Calculated properties

According to HSE06-D3(BJ)//r²SCAN+rVV10, the reaction MoF6 → MoF5* + F* on (1̄11) facet of monoclinic HfO₂ bearing 2.3 terminal and 2.3 bridging hydroxyl (OH) groups per square nanometer (A = 1.31 nm² per cell) (remark: not checked against measurements; other bonds change too) has a reaction energy (from the separated reactants to the adsorbed products) of -2.23 eV.
According to transition-state theory on r²SCAN+rVV10, the reaction C3H7Cl2Si* + H2 → C3H8Cl2Si + H* at a full inhibitor layer of trichloro(propyl)silane (bound by Si(nPr)Cl3 → SiC3H7Cl2* + Cl*; 1.7 per nm²) on TiN (100), bare (surface cell area 1.78 nm², p = 10 Pa) (remark: this method missed its lab check on layers' densities and losses; the loss may only thin the layer) has a log10 of the net rate per site in s⁻¹, ignoring competing reactions (150 °C) of -15.2, a log10 of the net rate per site in s⁻¹, ignoring competing reactions (250 °C) of -10.8, a log10 of the net rate per site in s⁻¹, ignoring competing reactions (350 °C) of -7.9 and a log10 of the net rate per site in s⁻¹, ignoring competing reactions (450 °C) of -5.8.
At the transition-state theory on ωB97M-V//r²SCAN+rVV10 level, the reaction MoOCl4 → MoOCl3* + Cl* (opening one of the surface's Si-O bonds) on amorphous SiO2 with 4.1 F per nm² (1.45 nm² cell, gas at 10 Pa) (remark: r2SCAN+rVV10 missed its lab check on sticking probabilities; a higher saddle may lie on the way; one patch of a glass that a learned potential made; the slab has a lower form; with estimated vibrations) shows a log10 of the rate constant of the reaction from the adsorbed state in s⁻¹ (250 °C) of -0.5.